HfGeO4 (100) (#113), 6.9 Å thick layer by DFT (LDA) -> electron affinity 4.61 eV
HgTeCl (#2), two-dimensional (2D) nanosheet, 2 monolayers by r2SCAN+D3(BJ)+SOC -> electron affinity 4.31 eV
Ti5Te4 (101) (#87), 3.4 Å thick layer by hybrid DFT (HSE06) -> electron affinity 4.10 eV
PdAgF4 (001) (#14), 11.2 Å thick layer by HISS+SOC -> electron affinity 7.65 eV
Mg2BN2Br (C2/c), (010) surface, 9.9 Å film by DFT (r2SCAN) -> electron affinity 2.54 eV
KNaTeBr6 (11-20) (#149), 11.0 Å thick layer by DFT (r2SCAN) -> electron affinity 5.19 eV
AlB3N2P2 (#8), two-dimensional (2D) nanosheet, 2 monolayers by DFT (LDA) (remark: doubtful) -> electron affinity 4.07 eV
CdClI (#11), two-dimensional (2D) nanosheet, 1 layer thick by DFT (LDA) -> electron affinity 3.99 eV
CdZn2STe2 (I-4m2), (100) surface, 8.4 Å film by hybrid DFT (HSE06) -> electron affinity 3.62 eV
WMoSSe3, two-dimensional (2D) nanosheet by N12-SX (remark: doubtful) -> electron affinity 3.52 eV
InGa5TeSe5 (#8), two-dimensional (2D) nanosheet, 1 layer thick by rVV10 (remark: doubtful) -> electron affinity 4.38 eV
KHI2 (100) (#140), 7.9 Å thick layer by hybrid DFT (HSE06) -> electron affinity 1.81 eV
Sc2TiO5 (010) (#63), 10.2 Å thick layer by DFT (r2SCAN) -> electron affinity 3.53 eV
orthorhombic AgInSe2 (100), 14.6 Å thick layer by HISS -> electron affinity 4.64 eV
Li4BaBi2 (10-11) (#166), 12.4 Å thick layer by SCAN+rVV10 -> electron affinity 2.31 eV
MgHg4Se5 (100) (#119), 8.7 Å thick layer by N12-SX -> electron affinity 4.28 eV
BaS3 (Aea2), (100) surface, 3.4 Å film by DFT (LDA) -> electron affinity 3.40 eV
TlF3 (010) (#62), 10.6 Å thick layer by DFT (r2SCAN) -> electron affinity 7.76 eV
W2Se3Te, sulfur on the selenium site (site 1 of 3) in a sheet, S doping level: 8.33% by DFT (r2SCAN) (remark: doubtful) -> electron affinity 5.20 eV
SrTlO2Br (010) (#11), 6.5 Å thick layer by DFT (PBEsol) -> electron affinity 3.37 eV
PbO2 (100) (#58), 12.5 Å thick layer by DFT (r2SCAN) -> electron affinity 7.48 eV
Cd5Se3Te2 (010) (#160), 4.4 Å thick layer by AM05 -> electron affinity 3.28 eV
Sr3RhN3 (P63/m), (0001) surface, 5.3 Å film by hybrid DFT (HSE06) (remark: doubtful) -> electron affinity 2.43 eV
HfGeSi2O8 (010) (#35), 9.5 Å thick layer by hybrid DFT (HSE06) -> electron affinity 3.73 eV